DFT results

Calculations on a surface O atom (bonded to H and Si, and to La of the adsorbate; 0.2 Å below the adsorbate-free surface's top heavy atom) beside the adsorbed product of the step O-La(C5H5)2* + O3 → O-La(C5H5)(C5H5O3)* (earlier: LaCp3 binds at O-H and loses Cp as CpH) on hydroxylated α-cristobalite SiO$_2$(101) (single silanols, 4.9 OH/nm²) (at a coverage of 0.61/nm²) with r2SCAN+rVV10 (remark: the product may have lower forms) yield an O–H bond length of 1.02 angstrom, an O–Si bond length of 1.64 angstrom and an interatomic distance of the O-La bond (substrate to adsorbate) of 2.64 angstrom.
Calculations on an O atom (in OH; bonded to H, and to Si of the surface; donating an H bond to N) of reacted HCOOH (split into OH (on Si) and CHO (on N and Si)) on bare (0001)-oriented β-Si$_3$N$_4$ surface (at a coverage of 0.67/nm²) with r2SCAN+rVV10 (remark: the surface is metastable, as it has a lower form; other products may be lower) yield an O–H bond length of 0.99 angstrom, a r(O_ads–Si_surf) of 1.60 angstrom, a H···N distance of the donated hydrogen bond of 1.81 angstrom and a height relative to the topmost heavy atom of the surface before adsorption of 1.1 angstrom.